DFT results

Calculations on an isolated sheet of TaMoS<sub>2</sub>Se<sub>2</sub> with DFT (PBEsol) yield a formation enthalpy of -0.88 eV/atom.